DFT results

At the r²SCAN-D4//PBE0-D3(BJ) level, the gas-phase reaction Cu(OiPr) → Cu(OH) + propene (remark: not checked against measurements) shows an enthalpy change of the reaction at 298 K of 69.2 kJ mol⁻¹.
At the scalar-relativistic CCSD(T) level, a pair of neutral Xe and Pt atoms in vacuum (lowest-energy electronic solution found, vs. two non-interacting atoms) (remark: not checked against measurements) shows a pair interaction energy at an interatomic distance of 1.1 Å of 221.9 eV.
At the transition-state theory on r²SCAN+rVV10 level, MoCl5 adsorbed on a full inhibitor layer of octylphosphonic acid (bound by OctPO3H2 + NH2* → PC8H18O3* + NH3; 4.3 per nm²), less one molecule per cell, on a-Si3N4 surface bearing 4.3 NH2 groups and 4.3 NH groups per nm² (1.16 nm² periodic slab, gas held at 10 Pa) (remark: not checked against measurements; one patch of a glass that a learned potential made; the reference layer relaxed to a lower form; the slab has a lower form; with estimated vibrations) shows a common logarithm of the fraction of sites occupied by the intact molecule at equilibrium at 400 °C, disregarding reactions of -9.7.
According to r2SCAN, a cubic Pt(111) slab (Fm-3m) (15.9 Å slab model cut between planes separated by 2.27 Å, positions optimized in a (1×1) cell, platinum site 2.31 Å deeper than the outermost atom) (remark: a lower, probably false magnetic state was set aside) has an outward relaxation relative to the bulk-terminated position of -0.02 angstrom, a magnitude of the lateral shift from the unrelaxed bulk position of 0.00 angstrom, a Bader charge of 0.04 e and a nearest-neighbor Pt-Pt distance of 2.784 angstrom.
According to ωB97M-V without VV10//ωB97X-D3(BJ), gaseous ZrHF3 (name: trifluorohydridozirconium) has a magnitude of the dipole moment of 0.01 D.
At the r2SCAN level, InP (F-43m) with Cd on 3.12% of the In sites (6.1×10²⁰ cm⁻³) (periodic array of neutral dopants, at the undoped r2SCAN+rVV10 lattice, no spin-orbit coupling) (remark: the same calculation in HSE06 missed its lab check) shows a calculated bandgap shift of the undoped host with the same number of holes and a uniform compensating background of 0.012 eV, an increase in the optical gap ΔEg,opt (undoped host, equal hole density in jellium) of 0.336 eV, a hole effective mass from the plasma frequency (undoped host in jellium, same p) of 0.515 m_e and an unscreened plasma frequency ħω_p (undoped host, same hole density, compensating jellium) of 1.28 eV.
At the PBEsol + Boltzmann transport with a constant mean free path level, hcp Cd (DFT-r2SCAN optimised crystal structure) (remark: not checked against measurements) shows a transverse orbital magnetoresistance Δρ/ρ at Bλ = 100 T nm (averaged over three axes) of 1.8 %, a transverse orbital magnetoresistance Δρ/ρ at Bλ = 1000 T nm (averaged over three axes) of 37 %, a three-axis-averaged longitudinal orbital magnetoresistance at Bλ = 100 T·nm of 0.52 % and a three-axis-averaged longitudinal orbital magnetoresistance at Bλ = 1000 T·nm of 12 %.
At the optB88-vdW//rev-vdW-DF2 level, SiI(CH3)3(a) → SiI(CH3)2(a) + CH3(a) on the molybdenum (110) surface (remark: not checked against measurements) shows a reaction energy E_rxn, non-interacting separate adsorbates of 0.76 eV.
At the PBEsol ΔSCF on r²SCAN+rVV10 geometries level, an O atom (bonded to C and Hf, and to Hf of the surface; one of 2 alike) of intact adsorbed Hf(OMe)4 on hydroxylated monoclinic HfO2(-111), with 2.3 terminal OH and 2.3 bridging OH per nm² (coverage 0.76 per nm²) (remark: its lab check passed, but had no case like this; a bond of the surface opens) shows an EB(O 1s) (adsorbate-free surface E_vac = 0, calibrated to one experimental line) of 536.60 eV and an EB(O 1s) − EB(substrate O 1s) of 1.25 eV.
At the rev-vdW-DF2//r²SCAN+rVV10 level, the reaction Al* + F* + CH3SH(g) → Al(SCH3)* + HF(g) at a top Al atom (originally bonded to 5 F) on α-AlF3(01-12) (CN = 5 site) (in-plane supercell area: 1.92 nm2) (remark: not checked against measurements) shows a ΔE_rxn for the ligand-uptake step of 0.67 eV.
At the PBEsol on HSE06 geometries level, Ti on Hf's site (charge -3; spin moment 1 μB; at the interface; nearest its centre are Ti at 0.0 Å, O at 2.0 Å and O at 2.0 Å) in a stack of amorphous HfO2/amorphous SiO2 heterostructure (remark: atoms' shifts narrowly missed their lab check; one small model of the interface; includes a wider rearrangement of the stack; atoms move off their sites) shows a defect-induced O 1s core-level binding-energy shift without final-state effects, for an individual atom 3.6 Å from the defect centre of -0.70 eV, a defect-induced O 1s core-level binding-energy shift without final-state effects, for an individual atom 3.7 Å from the defect centre of -1.02 eV and a defect-induced Hf 4f core-level binding-energy shift without final-state effects, for an individual atom 3.7 Å from the defect centre of -0.24 eV.
At the rev-vdW-DF2//r²SCAN+rVV10 level, the reaction AlCl2* + F* + SiCl4(g) → AlCl3* + SiFCl3(g) at a top Al atom (originally bonded to 3 F and 3 O) on surface-fluorinated α-Al2O3(0001), 10.2 F nm⁻² (1.37 nm² supercell with the surface rebuilt) (remark: not checked against measurements; a state may be metastable; the starting site has a lower form; the surface has many rebuilt forms, and lower ones may exist) shows a ΔE_rxn for the ligand-uptake step of 0.08 eV.
According to HSE06 ΔSCF on r²SCAN+rVV10 geometries, a surface Ge atom (bonded to H and 2 Ge; 0.3 Å above the adsorbate-free surface's top heavy atom) beside intact adsorbed 1,3-dimethylimidazol-2-ylidene on Si0.5Ge0.5(100)-(2×1), with one H on each dimer atom (coverage 0.82 per nm²) (remark: one random arrangement of the alloy; a 3p hole stands in for the 3d one; at best metastable, as a reacted form is lower; a bond of the surface opens) has an EB(Ge 3d5/2) (adsorbate-free surface E_vac = 0, calibrated to one experimental line) of 32.89 eV and an EB(Ge 3d5/2) − EB(substrate Ge 3d5/2) of -0.79 eV.
At the RPBE + transition-state theory with r²SCAN vibrations level, Si on Ti's site paired with one Ti vacancy in Ti5Si3 (P63/mcm) (remark: the same calculation in r2SCAN missed its lab check on diffusion in compounds; a lower path may exist; uses lower magnetic states in which it wasn't relaxed) shows a log₁₀(Dd / cm² s⁻¹) of the defect itself at 300 °C, perpendicular to the c axis of -24.4.
According to RPBE, Rh on Si's site paired with one Si vacancy in orthorhombic RhSi (Pnma) (remark: the same calculation in r2SCAN missed its lab check on diffusion in compounds) has an effective defect formation energy in the stoichiometric compound at 300 °C of 4.47 eV.
At the HISS level, an O vacancy with added 2 H near the interface of amorphous Al2O3 on amorphous InGaZn4O7 (0.2 Å into the amorphous InGaZn4O7 from interface 2) (remark: one site in one model; a lower structure may be missing; the passivant doesn't stay bonded at the defect; includes a wider rearrangement of the stack; not checked against measurements) shows a passivation reaction energy at the midgap Fermi level of amorphous InGaZn4O7, chemical potential set by H2 molecules (negative if exothermic) of -3.61 eV.
According to HSE06 on r²SCAN+rVV10 geometries, 2H-phase MoTe2 (P63/mmc) with 6.25% substitution of P for Te (dopant density 1.6×10²¹ cm⁻³) (bulk layered host at its undoped r2SCAN+rVV10 lattice constants, regularly spaced neutral dopants, without spin-orbit effects) (remark: not checked against measurements; its carriers are neither clearly free nor bound) has a doping-induced shift of the lowest level of the split conduction band edge of 0.049 eV, a spectral weight of the lowest level formed by splitting of the conduction band edge Ec of 57 %, a conduction band edge shift ΔEc on doping (second-lowest split level) of 0.170 eV and a spectral weight of the second-lowest CBM-derived level of 31 %.
According to rev-vdW-DF2//r²SCAN+rVV10, the etch reaction MgCl2(s) + CF3COOH(g) → MgCl(CF3COO)(g) + HCl(g) of bulk MgCl2 crystal (R-3m) (remark: only r2SCAN+rVV10 has a lab check's verdict) has an overall reaction energy per atom removed of 2.19 eV.
According to optB88-vdW//r²SCAN+rVV10, the reaction Hf(NMe2)4 → Hf(NMe2)3* + NMe2* (Hf(NMe2)4 = tetrakis(dimethylamido)hafnium) at a full inhibitor layer of benzotriazole (bound by benzotriazole → C6H4N3* + ½ H2; 4.7 per nm²) on bare Cu(111) (1.48 nm² cell) (remark: not checked against measurements; a surface atom is drawn up, over an unknown barrier; from a constrained structure, not a true saddle) has a saddle-point energy relative to the isolated reactants of 2.62 eV and an energy barrier with respect to the adsorbed state of 3.49 eV.
At the optB88-vdW//rev-vdW-DF2 level, the reaction CH2C(CH)OH* → CH2C(CH)O* + H* on Ru(0001) (remark: the same calculation in rev-vdW-DF2 missed its lab check) shows a barrier height from the adsorbed reactant to the transition state of 0.68 eV.
At the r²SCAN with semicore states level, an In atom (bonded to 6 O at 2.13 to 2.52 Å) in amorphous InGaZnO4 (defect-free, quenched sample 1) (remark: such values missed their lab check, which had only other elements; a learned potential made the glass) shows a C_Q (e²qQ/h) of ¹¹⁵In of 191 MHz.
At the LDA on r²SCAN geometries level, slip by 1/2[1-10] on (110) in cubic CdSe (F-43m) (remark: not checked against measurements) shows an unstable stacking energy, atoms relaxed only perpendicular to the fault plane of 620 mJ/m².
At the HSE06 on r²SCAN+rVV10 geometries level, zinc blende AlN with Ca on 16.7% of the cation sites and Hf on 16.7% of the cation sites (stress-free, one quasi-random Al32Ca8Hf8N48 cell) (remark: this method missed its lab check) shows a calculated electronic band gap (counting any defect levels) of 2.9 eV.
According to PBE0-D3(BJ)/SMD//B3LYP-D4, aqueous-phase germanium–oxygen bond cleavage by HF in germanium modeled as the GeH(GeH3)2–OH cluster (3 additional explicit water molecules, 1 M etchant, associative mechanism) (remark: this method missed its lab check) has an effective activation Gibbs energy at 25 °C (maximum rise above the lowest preceding minimum, reactants included) of 64.8 kJ mol⁻¹ and a log10(k_Eyring/s⁻¹) per bond at 25 °C with 1 mol/L etchant of 1.4.